Calculated properties

CaLaAg2 (Fm-3m) by PBEsol => density of states within about 0.2 eV of the Fermi level 0.748 states/eV per atom, mean Fermi velocity 4.384 10⁵ m/s